First-principles data

At the r²SCAN+rVV10 level, SiH3(NiPr2) adsorbed on amorphous HfO2 with 6.7 OH per nm² (coverage 0.84 per nm², intact) (remark: not checked against measurements; one small patch, and a learned potential made the glass) shows an adsorption energy (negative if bound) of -1.02 eV.
At the HSE06 + transition-state theory with a kT/h prefactor level, a Si dangling bond (backed by three Si, a centre of the Pb family) near the interface of Si2N2O on Si(001) (0.8 Å into the Si from interface 1, total charge 0, reaction: Si-H → H in one of that atom's back bonds) (remark: one path at one site in one model; this method missed its lab check) shows a log10 of the zero-point-corrected forward rate per second (at 125 °C) of -8.6 and a log10 of the zero-point-corrected forward rate per second (at 400 °C) of 0.4.
At the HSE06 on r²SCAN geometries level, a Ga atom (neighbours O at 1.82, 1.83 and 1.84 Å; nearest metal Zn at 2.79 Å; 1.87 Å from the defect) with the most spin in its sphere at an O vacancy (charge +1; the missing O was bonded to 1 In, 2 Ga and 1 Zn; nearest metals Ga at 1.9 Å, Zn at 2.0 Å, In at 2.3 Å, Ga at 2.5 Å and Ga at 3.1 Å) in amorphous InGaZnO_x (In/Ga/Zn molar ratio 1/2/1) (remark: a learned potential made the glass; this form is never the stable one in HSE06) shows a net s spin on the atom (in its PAW sphere) of 0.041 electrons, a net p spin on the atom (in its PAW sphere) of 0.062 electrons and a net d spin on the atom (in its PAW sphere) of 0.017 electrons.
According to r²SCAN+rVV10, a supported Mg_3 cluster on a graphene sheet (energetically preferred 3D or upright adsorption geometry) (remark: the heaped form may be barely stable, or a saddle) has a shortest Mg-Mg distance within the cluster of 3.25 Å, a shortest distance to a surface C atom of 3.82 Å, a net Bader charge on the cluster of 0.10 e, a net Hirshfeld spin moment on the cluster of 0.0 μB and an adhesion energy against the free cluster frozen in this shape (positive if bound) of 0.28 eV.
According to HSE06 ΔSCF, an O atom (bonded to 2 Hf at 1.89 to 2.03 Å with an angle of 113°; 4.5 Å from the defect's centre; 0.3 Å into the monoclinic HfO2 from the interface) at an O vacancy with added 2 H (charge 0; 0.3 Å into the amorphous SiO2 from the interface) in a stack of interface model of monoclinic HfO₂(001) on a-SiO₂ (remark: atoms' shifts narrowly missed their lab check; one small model of the interface; atoms move off their sites) has a core-level O 1s binding-energy shift (relative to the same atom without the defect) of 0.10 eV.
According to detailed balance with unit sticking on r²SCAN+rVV10//rev-vdW-DF2, Al(C₂H₅)Cl₂ adsorbed on NiAl(110) exposing both Al and Ni atoms (remark: the same calculation in rev-vdW-DF2 missed its lab check on binding energies) has a log10 of the desorption rate constant in s⁻¹ (200 °C) of -0.9, a log10 of the desorption rate constant in s⁻¹ (300 °C) of 2.2 and a log10 of the desorption rate constant in s⁻¹ (400 °C) of 4.4.
At the HSE06 on r²SCAN+rVV10 geometries level, polar orthorhombic (Pca21) Hf0.5Zr0.5O2 with Si on 6.25% of the cation sites (clamped to the polar phase's (111) plane at -2% biaxial strain, in its own lowest orientation, one quasi-random Hf15Zr15Si2O64 cell) (remark: not checked against measurements) shows a highest filled level relative to the polar Pca21 film's (aligned at the anions) of 0.00 eV and a lowest empty level relative to the polar Pca21 film's (aligned at the anions) of 0.00 eV.
At the r²SCAN+rVV10 level, a free-standing (100) slab of tetragonal (P42/nmc) Hf₀.₅Zr₀.₅O₂ with 8 cation layers (Miller indices referred to a 3.6 × 3.6 × 5.2 Å cell, alternating Hf and Zr planes, 4 H₂O adsorbed per 37 Å² cell on each surface) (remark: not checked against measurements) shows a mean bond length in cation layer 1 (counted from the surface, mean of both faces) of 2.111 Å, a mean bond length in cation layer 2 (counted from the surface, mean of both faces) of 2.158 Å, a mean bond length in cation layer 3 (counted from the surface, mean of both faces) of 2.151 Å and a mean bond length in cation layer 4 (counted from the surface, mean of both faces) of 2.149 Å.
According to DFT-r2SCAN, antipolar orthorhombic (Pbca) Hf0.5Zr0.5O2 with Y on 6.25% of the cation sites and F on 3.12% of the anion sites (stress-free, one quasi-random Hf15Zr15Y2O62F2 cell) (remark: not checked against measurements) has an energy relative to the polar Pca21 phase of -10.7 meV per formula unit.
According to binary-encounter-Bethe (BEB) theory on Hartree-Fock orbitals with an ωB97M-V threshold, gaseous Pt(OAc) (name: (acetato)platinum) (remark: not checked against measurements; its ionization threshold is unsure; Hartree-Fock's electronic state may differ from DFT's) has a total electron-impact ionization cross section at 70 eV of 13.3 Å², a total electron-impact ionization cross section at 100 eV of 13.3 Å², a total electron-impact ionization cross section at 200 eV of 11.1 Å², a total electron-impact ionization cross section at 500 eV of 6.82 Å² and a total electron-impact ionization cross section at 1000 eV of 4.21 Å².
At the transition-state theory on RPBE with r²SCAN+rVV10's prefactor level, an individual W ad-atom on W(110) whose topmost layer has one in four atoms replaced by In (remark: not checked against measurements; the adatom is metastable, as it's lower once it enters or rearranges the surface; the added element's arrangement is assumed) shows a rate per path of hopping in the easiest direction (25 °C) of 5.7e-31 s⁻¹, a rate per path of hopping in the easiest direction (100 °C) of 2.5e-22 s⁻¹, a rate per path of hopping in the easiest direction (250 °C) of 1.8e-12 s⁻¹ and a rate per path of hopping in the easiest direction (400 °C) of 5.3e-07 s⁻¹.
At the rev-vdW-DF2 level, Hf(HBr)(NH) adsorbed on Hf/N-terminated HfN(100) (remark: this method missed its lab check; the program warned about an electronic state; a pose with a barely broken bond is lower; some starts fell apart, so it may be short-lived) shows a formation energy (against Hf(s), HBr(g), NH3(g) and H2(g)) of -0.55 eV.
At the PBEsol on r²SCAN+rVV10 geometries level, a superlattice built from repeated rutile TiO₂/ZrO₂ (001) bilayers (1 and 3 cation planes in turn, stress-free, space group Cmmm, the ideal rutile cell's axes a ≤ b) (remark: not checked against measurements) shows a mean Born effective charge of Zr along a of 5.72 e, a mean Born effective charge of Zr along b of 5.72 e, a mean Born effective charge of Zr along c of 6.72 e, a mean Born effective charge of Ti along a of 6.01 e, a mean Born effective charge of Ti along b of 6.01 e and a mean Born effective charge of Ti along c of 6.76 e.
According to transition-state theory on r²SCAN on r²SCAN+rVV10 geometries, one Ar atom in amorphous SiOₓ with x = 1.75 (modelled as Si40O70) (remark: not checked against measurements; the glass is a bond-switching model; may hold only below about 10^5 Pa; uncertain by an order of magnitude or more; a real film may be far more permeable) has a log10 of the permeability in mol/(m s Pa) (dilute gas, 25 °C, median over 5 cells) of -37.9.
At the detailed balance with unit sticking on optB88-vdW//rev-vdW-DF2 level, SiCl₃N(CH₃)₂* on Si-terminated IrSi(011) (setting with b < a < c) (remark: the same calculation in rev-vdW-DF2 missed its lab check on binding energies) shows a log10 of the desorption rate constant in s⁻¹ (200 °C) of 7.4, a log10 of the desorption rate constant in s⁻¹ (300 °C) of 9.3 and a log10 of the desorption rate constant in s⁻¹ (400 °C) of 10.6.
At the ωB97X-D3(BJ) level, the transition state of the gas-phase protolysis Ir(MeCp)(cod) + CH3OH → Ir(CH3O)(cod) + MeCpH (singlet path; MeCpH: 1-methylcyclopentadiene, cod: 1,5-cyclooctadiene) shows a Ir-C distance (breaking bond) of 2.30 Å, a Ir-C Mayer bond order (breaking bond) of 0.75, a H-O distance (breaking bond) of 1.35 Å, a H-O Mayer bond order (breaking bond) of 0.27, a Ir-O distance (forming bond) of 2.04 Å and a Ir-O Mayer bond order (forming bond) of 0.46.
At the ωB97M-V//ωB97X-D3(BJ) level, gaseous Co(OAc)2 (name: bis(acetato)cobalt) (remark: an electronic state is unsure) shows a change in the cation's energy on relaxing from the neutral's geometry of -0.92 eV.
At the DFT-r2SCAN level, the Ti interstitial in B-Nb₂O₅ (space group C2/c, monoclinic) (remark: the spin is unsure; a lower state may be missing) shows a unpaired electrons (charge +4) of 0.0 and a unpaired electrons (charge +3) of 1.
At the r²SCAN+rVV10 level, one HCl molecule in a-C:H with 36 at.% H (modeled as C₉₆H₅₄) (lowest-energy solute site in one amorphous cell, centred 2.66 Å from the nearest atom of the solute-free host, minimum solute–host separation r(H–C) = 1.99 Å) (remark: not checked against measurements; the glass is a bond-switching model; for the intact gas, which may also react with the glass) shows a solution energy (from the free gas, negative if bound) of -0.63 eV and a zero-point correction to the solution energy of 0.04 eV.
According to optB88-vdW//rev-vdW-DF2, adsorbed CH₄ on Al-terminated RuAl(100) (remark: the same calculation in rev-vdW-DF2 missed its lab check on binding energies) has a harmonic free energy of adsorption at 10 Pa (200 °C) of 0.64 eV, a harmonic free energy of adsorption at 10 Pa (300 °C) of 0.79 eV and a harmonic free energy of adsorption at 10 Pa (400 °C) of 0.93 eV.
At the r²SCAN+rVV10 level, H2 adsorbed on non-crystalline TiO₂ with 4.1 OH groups per square nanometre and Ru(EtCp) grafted onto O by reaction of 1,1′-diethylruthenocene with a surface O-H group (EtCpH eliminated) (cell footprint 1.46 nm²) (remark: includes a rearrangement of the surface; one patch of a glass that a learned potential made; the adsorbed molecule has a nearly broken bond) shows a shortest distance from the molecule's H to the surface's Ru of 1.68 Å, an elongation of the molecule's most stretched H-H bond on adsorption of 23 % and a net Bader charge of the adsorbed molecule of -0.04 e.
According to DFT-r2SCAN, the bcc Mo(110) / 4 atomic planes of fcc Ir(111) / bcc Mo(110) junction (bottom-to-top order, 14:15:14 commensurate interface supercell (surface cells per layer), max. strain 1.5%, layer-to-layer twist of close-packed rows 11°, then 11°) (remark: this method missed its lab check; an idealized interface) has a work of adhesion (between the Ir and the upper Mo) of 5.19 J/m².
At the LAK on r²SCAN geometries level, an O atom (bonded to 4 Zn; 3.46 Å from the defect) at an O vacancy (charge +2; the missing O was bonded to 2 In and 1 Zn; nearest metals Zn at 2.1 Å, In at 2.4 Å, In at 2.4 Å, Zn at 3.0 Å and In at 3.3 Å) in amorphous InGaZnO_x (In/Ga/Zn molar ratio 5/1/6) (remark: such values missed their lab check; a learned potential made the glass; includes a lasting rearrangement of the glass) shows a quadrupole coupling C_Q of ¹⁷O of 1.39 MHz.
According to transition-state theory on rev-vdW-DF2//r²SCAN+rVV10, the reaction [C6H5S]* + Ru(tmm)(CO)3 → [C6H5S]Ru(tmm)(CO)2* + CO (Ru(tmm)(CO)3 = tricarbonyl(trimethylenemethane)ruthenium) at a full inhibitor layer of benzenethiol (bound by PhSH + NH2* → C6H5S* + NH3; 3.4 per nm²), less one molecule per cell, on a-Si₃N₄ surface bearing 4.3 NH₂ groups and 4.3 NH groups per nm² (A = 1.16 nm², P = 10 Pa) (remark: not checked against measurements; its edge-sharing tetrahedra may be unusually reactive; no saddle was found; one patch of a glass that a learned potential made; the products lie above the transition state; the slab has a lower form; with estimated vibrations) has a log10 of the net rate per site in s⁻¹, ignoring competing reactions (150 °C) of -20.4, a log10 of the net rate per site in s⁻¹, ignoring competing reactions (250 °C) of -16.4 and a log10 of the net rate per site in s⁻¹, ignoring competing reactions (350 °C) of -13.6.
At the LC-ωPBE-D3(BJ)/SMD//B3LYP-D4 level, the aqueous cleavage of the Si-H bond of Si(OSiH3)3-H (a cluster model of silicon's native oxide) by HF with HCl (associative route in 1 M pre-associated etchant with 3 extra explicit solvent waters) (remark: this method missed its lab check; the change with temperature is unreliable) shows a log10 of the Eyring rate per bond in s⁻¹ (80 °C, 1 mol/L of preassociated etchant) of -1.8.
According to ωB97X-D3(BJ), gaseous IrF3Cl (name: chlorotrifluoroiridium) has a largest F-Ir-F angle of 177 degrees.
According to transition-state theory on r²SCAN+rVV10, one adsorbed Au atom on the bare (101̄0) surface of GaN (remark: this method missed its lab check on barriers) has a rate per path of hopping in the second easiest direction (25 °C) of 0.33 s⁻¹, a rate per path of hopping in the second easiest direction (100 °C) of 140 s⁻¹, a rate per path of hopping in the second easiest direction (250 °C) of 140000 s⁻¹ and a rate per path of hopping in the second easiest direction (400 °C) of 6.3e+06 s⁻¹.
According to harmonic transition-state theory on RPBE//rev-vdW-DF2, the reaction CHNC(CH3)NC* → CNC(CH3)NC* + H* on Rh(111) (remark: no saddle, as the path falls straight to the products) has a log10 of the forward rate constant in s⁻¹ (200 °C) of 8.0, a log10 of the forward rate constant in s⁻¹ (300 °C) of 9.0, a log10 of the forward rate constant in s⁻¹ (400 °C) of 9.6 and a log10 of the backward rate constant in s⁻¹ (300 °C, per site at unit coverages) of 3.4.
According to DFT (LDA), polar orthorhombic (Pca21) HfO₂ with Lu on 12.5% of the cation sites and Ta on 12.5% of the cation sites (zero pressure, one Hf₂₄Lu₄Ta₄O₆₄ SQS) has a mean static permittivity (at fixed strain) of 21.9, a static permittivity along the long axis a (at fixed strain) of 19.8, a static permittivity along b (at fixed strain) of 24.4 and a static permittivity along the polar axis c (at fixed strain) of 21.4.
At the r²SCAN+rVV10 level, the reaction Ge2H6(g) + H* → GeH3* + GeH4(g) (exchange with a surface group; the two bonds swap partners) at a surface Si atom on Si(001)-(2×1):H at an in-plane strain of −3.0% (cell cross-section 2.22 nm² parallel to the surface) shows a length of the new Ge-Si bond in the product of 2.38 Å.
At the rev-vdW-DF2 level, the reaction TaCl* → Ta* + Cl* on N-terminated ε-TaN(10-11) shows a Ta-Cl distance in the transition state (breaking bond) of 3.13 Å, a magnitude of the transition state's imaginary frequency (rigid slab) of 78 cm-1, a net Bader charge on the adsorbate in the transition state of 0.31 e and a zero-point correction to the forward barrier of -0.01 eV.
According to HSE06 on r²SCAN geometries, an O atom (bonded to 3 Ga; 2.69 Å from the defect) at an O vacancy holding one H (charge +1; as H on metal; the missing O was bonded to 1 In and 3 Ga; nearest metals Ga at 1.6 Å, Ga at 2.3 Å, In at 2.4 Å, Ga at 2.5 Å and Ga at 3.1 Å) in amorphous InGaZnO_x (In/Ga/Zn molar ratio 1/3/2) (remark: such values missed their lab check; a learned potential made the glass) has a quadrupole coupling C_Q of ¹⁷O of 6.41 MHz.